Compound  Symmetry  Theory  Remark  Highest optical phonon frequency at Γ [cm^-1]
Pb2SrS3  Immm, No. 71  HSE  without LO-TO splitting  217